{"formula": "La₄O₅Se", "sg": "P3̄m1, trigonal", "case": "temperature: 300", "xc": "Boltzmann equation in PET-MAD, on a structure that the potential relaxed and DFT didn't", "direction-averaged lattice thermal conductivity at 300 K from the phonon BTE with a machine-learning interatomic potential [W/(m K)]": 2.24, "largest eigenvalue of the κl tensor at 300 K (MLIP + BTE) [W/(m K)]": 2.47, "min. principal κL (300 K, BTE, MLIP) [W/(m K)]": 1.77, "κL anisotropy (max/min) at 300 K from the phonon BTE with an ML potential": 1.39, "isotopically pure mean κL at 300 K (MLIP, BTE) [W/(m K)]": 2.26, "phonon ⟨Γ/ω⟩ at 300 K (MLIP, BTE) [%]": 4.1}
{"formula": "Li₂ZnMo₂N₄", "sg": "P3̄m1, trigonal", "case": "temperature: 300", "xc": "Boltzmann equation in PET-MAD, on a structure that the potential relaxed and DFT didn't", "direction-averaged lattice thermal conductivity at 300 K from the phonon BTE with a machine-learning interatomic potential [W/(m K)]": 25.68, "largest eigenvalue of the κl tensor at 300 K (MLIP + BTE) [W/(m K)]": 37.01, "min. principal κL (300 K, BTE, MLIP) [W/(m K)]": 3.01, "κL anisotropy (max/min) at 300 K from the phonon BTE with an ML potential": 12.28, "isotopically pure mean κL at 300 K (MLIP, BTE) [W/(m K)]": 30.08, "phonon ⟨Γ/ω⟩ at 300 K (MLIP, BTE) [%]": 0.5}
{"formula": "NaSbO₃", "sg": "Cmcm, orthorhombic", "case": "temperature: 300", "xc": "Boltzmann equation in PET-MAD, on a structure that the potential relaxed and DFT didn't", "direction-averaged lattice thermal conductivity at 300 K from the phonon BTE with a machine-learning interatomic potential [W/(m K)]": 11.99, "largest eigenvalue of the κl tensor at 300 K (MLIP + BTE) [W/(m K)]": 21.02, "min. principal κL (300 K, BTE, MLIP) [W/(m K)]": 3.12, "κL anisotropy (max/min) at 300 K from the phonon BTE with an ML potential": 6.73, "isotopically pure mean κL at 300 K (MLIP, BTE) [W/(m K)]": 12.03, "phonon ⟨Γ/ω⟩ at 300 K (MLIP, BTE) [%]": 1.9}
{"formula": "NbS₂I₂", "sg": "C2/m, monoclinic", "case": "temperature: 300", "xc": "Boltzmann equation in PET-MAD, on a structure that the potential relaxed and DFT didn't", "direction-averaged lattice thermal conductivity at 300 K from the phonon BTE with a machine-learning interatomic potential [W/(m K)]": 2.40, "largest eigenvalue of the κl tensor at 300 K (MLIP + BTE) [W/(m K)]": 4.00, "min. principal κL (300 K, BTE, MLIP) [W/(m K)]": 0.37, "κL anisotropy (max/min) at 300 K from the phonon BTE with an ML potential": 10.93, "isotopically pure mean κL at 300 K (MLIP, BTE) [W/(m K)]": 2.40, "phonon ⟨Γ/ω⟩ at 300 K (MLIP, BTE) [%]": 1.8}
{"formula": "Cs₃SbTe₃", "sg": "R3m, rhombohedral", "case": "temperature: 300", "xc": "Boltzmann equation in PET-MAD (on a structure that the potential relaxed and DFT didn't)", "direction-averaged lattice thermal conductivity at 300 K from the phonon BTE with a machine-learning interatomic potential [W/(m K)]": 0.30, "largest eigenvalue of the κl tensor at 300 K (MLIP + BTE) [W/(m K)]": 0.50, "min. principal κL (300 K, BTE, MLIP) [W/(m K)]": 0.20, "κL anisotropy (max/min) at 300 K from the phonon BTE with an ML potential": 2.06, "isotopically pure mean κL at 300 K (MLIP, BTE) [W/(m K)]": 0.30, "phonon ⟨Γ/ω⟩ at 300 K (MLIP, BTE) [%]": 4.6}
{"formula": "Rh₂S₃", "sg": "R3̄c, rhombohedral", "case": "temperature: 300", "xc": "Boltzmann equation in PET-MAD, on a structure that the potential relaxed and DFT didn't", "direction-averaged lattice thermal conductivity at 300 K from the phonon BTE with a machine-learning interatomic potential [W/(m K)]": 23.05, "largest eigenvalue of the κl tensor at 300 K (MLIP + BTE) [W/(m K)]": 23.54, "min. principal κL (300 K, BTE, MLIP) [W/(m K)]": 22.05, "κL anisotropy (max/min) at 300 K from the phonon BTE with an ML potential": 1.07, "isotopically pure mean κL at 300 K (MLIP, BTE) [W/(m K)]": 23.18, "phonon ⟨Γ/ω⟩ at 300 K (MLIP, BTE) [%]": 0.5}
{"formula": "Li2CN2", "sg": "I4/mmm", "case": "temperature: 300", "xc": "Boltzmann equation in PET-MAD (on a structure that the potential relaxed and DFT didn't)", "direction-averaged lattice thermal conductivity at 300 K from the phonon BTE with a machine-learning interatomic potential [W/(m K)]": 15.40, "largest eigenvalue of the κl tensor at 300 K (MLIP + BTE) [W/(m K)]": 17.50, "min. principal κL (300 K, BTE, MLIP) [W/(m K)]": 11.1, "κL anisotropy (max/min) at 300 K from the phonon BTE with an ML potential": 1.58, "isotopically pure mean κL at 300 K (MLIP, BTE) [W/(m K)]": 15.70, "phonon ⟨Γ/ω⟩ at 300 K (MLIP, BTE) [%]": 1.7}
{"formula": "Ca₂CuIn₂As₃", "sg": "P6̄m2, hexagonal", "case": "temperature: 300", "xc": "Boltzmann equation in PET-MAD, on a structure that the potential relaxed and DFT didn't", "direction-averaged lattice thermal conductivity at 300 K from the phonon BTE with a machine-learning interatomic potential [W/(m K)]": 3.12, "largest eigenvalue of the κl tensor at 300 K (MLIP + BTE) [W/(m K)]": 3.67, "min. principal κL (300 K, BTE, MLIP) [W/(m K)]": 2.04, "κL anisotropy (max/min) at 300 K from the phonon BTE with an ML potential": 1.80, "isotopically pure mean κL at 300 K (MLIP, BTE) [W/(m K)]": 3.14, "phonon ⟨Γ/ω⟩ at 300 K (MLIP, BTE) [%]": 1.4}
{"formula": "Rb2KSbO3", "sg": "P213", "case": "temperature: 300", "xc": "Boltzmann equation in PET-MAD, on a structure that the potential relaxed and DFT didn't", "direction-averaged lattice thermal conductivity at 300 K from the phonon BTE with a machine-learning interatomic potential [W/(m K)]": 0.59, "largest eigenvalue of the κl tensor at 300 K (MLIP + BTE) [W/(m K)]": 0.59, "min. principal κL (300 K, BTE, MLIP) [W/(m K)]": 0.59, "κL anisotropy (max/min) at 300 K from the phonon BTE with an ML potential": 1.00, "isotopically pure mean κL at 300 K (MLIP, BTE) [W/(m K)]": 0.59, "phonon ⟨Γ/ω⟩ at 300 K (MLIP, BTE) [%]": 6.2}
{"formula": "chalcopyrite CuBSe2", "sg": "I-42d", "case": "temperature: 300", "xc": "Boltzmann equation in PET-OMAD (on a structure that the potential relaxed and DFT didn't)", "direction-averaged lattice thermal conductivity at 300 K from the phonon BTE with a machine-learning interatomic potential [W/(m K)]": 8.10, "largest eigenvalue of the κl tensor at 300 K (MLIP + BTE) [W/(m K)]": 8.60, "min. principal κL (300 K, BTE, MLIP) [W/(m K)]": 7.80, "κL anisotropy (max/min) at 300 K from the phonon BTE with an ML potential": 1.10, "isotopically pure mean κL at 300 K (MLIP, BTE) [W/(m K)]": 8.50, "phonon ⟨Γ/ω⟩ at 300 K (MLIP, BTE) [%]": 1.1}
{"formula": "BiRhO₃", "sg": "R3c, rhombohedral", "case": "temperature: 300", "xc": "Boltzmann equation in PET-MAD (on a structure that the potential relaxed and DFT didn't)", "direction-averaged lattice thermal conductivity at 300 K from the phonon BTE with a machine-learning interatomic potential [W/(m K)]": 10.10, "largest eigenvalue of the κl tensor at 300 K (MLIP + BTE) [W/(m K)]": 10.30, "min. principal κL (300 K, BTE, MLIP) [W/(m K)]": 9.70, "κL anisotropy (max/min) at 300 K from the phonon BTE with an ML potential": 1.07, "isotopically pure mean κL at 300 K (MLIP, BTE) [W/(m K)]": 10.10, "phonon ⟨Γ/ω⟩ at 300 K (MLIP, BTE) [%]": 1.8}
{"formula": "rutile SnO₂", "case": "temperature: 300", "xc": "Boltzmann equation in PET-MAD, on a structure that the potential relaxed and DFT didn't", "direction-averaged lattice thermal conductivity at 300 K from the phonon BTE with a machine-learning interatomic potential [W/(m K)]": 44.91, "largest eigenvalue of the κl tensor at 300 K (MLIP + BTE) [W/(m K)]": 59.82, "min. principal κL (300 K, BTE, MLIP) [W/(m K)]": 37.46, "κL anisotropy (max/min) at 300 K from the phonon BTE with an ML potential": 1.60, "isotopically pure mean κL at 300 K (MLIP, BTE) [W/(m K)]": 47.64, "phonon ⟨Γ/ω⟩ at 300 K (MLIP, BTE) [%]": 0.7, "measured": "thermal conductivity 30.3 W/(m K) (ceramic, 311 K, 98% SnO2, bulk density 6.62 g/cm3)"}
{"formula": "K₃AgO₂", "sg": "Ibam, orthorhombic", "case": "temperature: 300", "xc": "Boltzmann equation in PET-MAD, on a structure that the potential relaxed and DFT didn't", "direction-averaged lattice thermal conductivity at 300 K from the phonon BTE with a machine-learning interatomic potential [W/(m K)]": 1.36, "largest eigenvalue of the κl tensor at 300 K (MLIP + BTE) [W/(m K)]": 1.57, "min. principal κL (300 K, BTE, MLIP) [W/(m K)]": 1.11, "κL anisotropy (max/min) at 300 K from the phonon BTE with an ML potential": 1.42, "isotopically pure mean κL at 300 K (MLIP, BTE) [W/(m K)]": 1.36, "phonon ⟨Γ/ω⟩ at 300 K (MLIP, BTE) [%]": 5.0}
{"formula": "TiFeOsSi", "sg": "P4/nmm, tetragonal", "case": "temperature: 300", "xc": "Boltzmann equation in PET-OMat, on a structure that the potential relaxed and DFT didn't", "direction-averaged lattice thermal conductivity at 300 K from the phonon BTE with a machine-learning interatomic potential [W/(m K)]": 17.33, "largest eigenvalue of the κl tensor at 300 K (MLIP + BTE) [W/(m K)]": 19.14, "min. principal κL (300 K, BTE, MLIP) [W/(m K)]": 13.73, "κL anisotropy (max/min) at 300 K from the phonon BTE with an ML potential": 1.39, "isotopically pure mean κL at 300 K (MLIP, BTE) [W/(m K)]": 18.05, "phonon ⟨Γ/ω⟩ at 300 K (MLIP, BTE) [%]": 0.5}
{"formula": "SrZn₂P₂", "sg": "P3̄m1, trigonal", "case": "temperature: 300, grain: 50", "xc": "Boltzmann equation in PET-MAD (on a structure that the potential relaxed and DFT didn't)", "direction-averaged lattice thermal conductivity at 300 K from the phonon BTE with a machine-learning interatomic potential [W/(m K)]": 9.10, "largest eigenvalue of the κl tensor at 300 K (MLIP + BTE) [W/(m K)]": 9.80, "min. principal κL (300 K, BTE, MLIP) [W/(m K)]": 7.60, "κL anisotropy (max/min) at 300 K from the phonon BTE with an ML potential": 1.30, "isotopically pure mean κL at 300 K (MLIP, BTE) [W/(m K)]": 9.60, "phonon ⟨Γ/ω⟩ at 300 K (MLIP, BTE) [%]": 1.9}
{"formula": "RbCdSb", "sg": "P2₁3, cubic", "case": "temperature: 300", "xc": "Boltzmann equation in PET-MAD, on a structure that the potential relaxed and DFT didn't", "direction-averaged lattice thermal conductivity at 300 K from the phonon BTE with a machine-learning interatomic potential [W/(m K)]": 0.50, "largest eigenvalue of the κl tensor at 300 K (MLIP + BTE) [W/(m K)]": 0.50, "min. principal κL (300 K, BTE, MLIP) [W/(m K)]": 0.50, "κL anisotropy (max/min) at 300 K from the phonon BTE with an ML potential": 1.00, "isotopically pure mean κL at 300 K (MLIP, BTE) [W/(m K)]": 0.50, "phonon ⟨Γ/ω⟩ at 300 K (MLIP, BTE) [%]": 3.6}
{"formula": "LuYSc₂O₆", "sg": "Pmn2₁, orthorhombic", "case": "temperature: 300", "xc": "Boltzmann equation in PET-MAD, on a structure that the potential relaxed and DFT didn't", "direction-averaged lattice thermal conductivity at 300 K from the phonon BTE with a machine-learning interatomic potential [W/(m K)]": 2.81, "largest eigenvalue of the κl tensor at 300 K (MLIP + BTE) [W/(m K)]": 3.24, "min. principal κL (300 K, BTE, MLIP) [W/(m K)]": 2.43, "κL anisotropy (max/min) at 300 K from the phonon BTE with an ML potential": 1.33, "isotopically pure mean κL at 300 K (MLIP, BTE) [W/(m K)]": 2.81, "phonon ⟨Γ/ω⟩ at 300 K (MLIP, BTE) [%]": 3.4}
{"formula": "PbBeGeO4", "sg": "Pnma", "case": "temperature: 300", "xc": "Boltzmann equation in PET-MAD, on a structure that the potential relaxed and DFT didn't", "direction-averaged lattice thermal conductivity at 300 K from the phonon BTE with a machine-learning interatomic potential [W/(m K)]": 3.97, "largest eigenvalue of the κl tensor at 300 K (MLIP + BTE) [W/(m K)]": 4.69, "min. principal κL (300 K, BTE, MLIP) [W/(m K)]": 3.14, "κL anisotropy (max/min) at 300 K from the phonon BTE with an ML potential": 1.49, "isotopically pure mean κL at 300 K (MLIP, BTE) [W/(m K)]": 4.01, "phonon ⟨Γ/ω⟩ at 300 K (MLIP, BTE) [%]": 1.7}
{"formula": "BaPr₂Zn₄S₈", "sg": "P2/m, monoclinic", "case": "temperature: 300", "xc": "Boltzmann equation in PET-OMat, on a structure that the potential relaxed and DFT didn't", "direction-averaged lattice thermal conductivity at 300 K from the phonon BTE with a machine-learning interatomic potential [W/(m K)]": 1.50, "largest eigenvalue of the κl tensor at 300 K (MLIP + BTE) [W/(m K)]": 1.97, "min. principal κL (300 K, BTE, MLIP) [W/(m K)]": 0.87, "κL anisotropy (max/min) at 300 K from the phonon BTE with an ML potential": 2.28, "isotopically pure mean κL at 300 K (MLIP, BTE) [W/(m K)]": 1.51, "phonon ⟨Γ/ω⟩ at 300 K (MLIP, BTE) [%]": 5.0}
{"formula": "LiTm2AsS2", "sg": "R3m", "case": "temperature: 300", "xc": "Boltzmann equation in PET-OMat, on a structure that the potential relaxed and DFT didn't", "direction-averaged lattice thermal conductivity at 300 K from the phonon BTE with a machine-learning interatomic potential [W/(m K)]": 4.59, "largest eigenvalue of the κl tensor at 300 K (MLIP + BTE) [W/(m K)]": 5.81, "min. principal κL (300 K, BTE, MLIP) [W/(m K)]": 2.15, "κL anisotropy (max/min) at 300 K from the phonon BTE with an ML potential": 2.70, "isotopically pure mean κL at 300 K (MLIP, BTE) [W/(m K)]": 4.60, "phonon ⟨Γ/ω⟩ at 300 K (MLIP, BTE) [%]": 2.7}
{"formula": "Li₂PtO₃", "sg": "C2/m, monoclinic", "case": "temperature: 300", "xc": "Boltzmann equation in PET-MAD (on a structure that the potential relaxed and DFT didn't)", "direction-averaged lattice thermal conductivity at 300 K from the phonon BTE with a machine-learning interatomic potential [W/(m K)]": 3.60, "largest eigenvalue of the κl tensor at 300 K (MLIP + BTE) [W/(m K)]": 4.50, "min. principal κL (300 K, BTE, MLIP) [W/(m K)]": 2.40, "κL anisotropy (max/min) at 300 K from the phonon BTE with an ML potential": 1.83, "isotopically pure mean κL at 300 K (MLIP, BTE) [W/(m K)]": 3.60, "phonon ⟨Γ/ω⟩ at 300 K (MLIP, BTE) [%]": 6.8}
{"formula": "ZnGaSbTe", "sg": "R3m, rhombohedral", "case": "temperature: 300, grain: 50", "xc": "Boltzmann equation in PET-MAD (on a structure that the potential relaxed and DFT didn't)", "direction-averaged lattice thermal conductivity at 300 K from the phonon BTE with a machine-learning interatomic potential [W/(m K)]": 18.60, "largest eigenvalue of the κl tensor at 300 K (MLIP + BTE) [W/(m K)]": 18.90, "min. principal κL (300 K, BTE, MLIP) [W/(m K)]": 18, "κL anisotropy (max/min) at 300 K from the phonon BTE with an ML potential": 1.05, "isotopically pure mean κL at 300 K (MLIP, BTE) [W/(m K)]": 19.20, "phonon ⟨Γ/ω⟩ at 300 K (MLIP, BTE) [%]": 0.7}
{"formula": "chalcopyrite AgGaS2", "sg": "I-42d", "case": "temperature: 300", "xc": "Boltzmann equation in PET-MAD, on a structure that the potential relaxed and DFT didn't", "direction-averaged lattice thermal conductivity at 300 K from the phonon BTE with a machine-learning interatomic potential [W/(m K)]": 0.98, "largest eigenvalue of the κl tensor at 300 K (MLIP + BTE) [W/(m K)]": 1.03, "min. principal κL (300 K, BTE, MLIP) [W/(m K)]": 0.87, "κL anisotropy (max/min) at 300 K from the phonon BTE with an ML potential": 1.18, "isotopically pure mean κL at 300 K (MLIP, BTE) [W/(m K)]": 0.98, "phonon ⟨Γ/ω⟩ at 300 K (MLIP, BTE) [%]": 4.0, "measured": "thermal conductivity 0.015 W/(cm K) (chalcopyrite)"}
{"formula": "BiTaO₄", "sg": "C2/c, monoclinic", "case": "temperature: 300", "xc": "Boltzmann equation in PET-OMAD (on a structure that the potential relaxed and DFT didn't)", "direction-averaged lattice thermal conductivity at 300 K from the phonon BTE with a machine-learning interatomic potential [W/(m K)]": 3.00, "largest eigenvalue of the κl tensor at 300 K (MLIP + BTE) [W/(m K)]": 4.10, "min. principal κL (300 K, BTE, MLIP) [W/(m K)]": 2.40, "κL anisotropy (max/min) at 300 K from the phonon BTE with an ML potential": 1.69, "isotopically pure mean κL at 300 K (MLIP, BTE) [W/(m K)]": 3.00, "phonon ⟨Γ/ω⟩ at 300 K (MLIP, BTE) [%]": 3.7}